Computed values

HSE06 at r²SCAN's lattice predicts that the Si_N–B_Si pair in β-silicon nitride (#176) (charge +2, C1 symmetry) has an average distance between the defect B atom and 2 neighboring N atoms of 1.450 angstrom.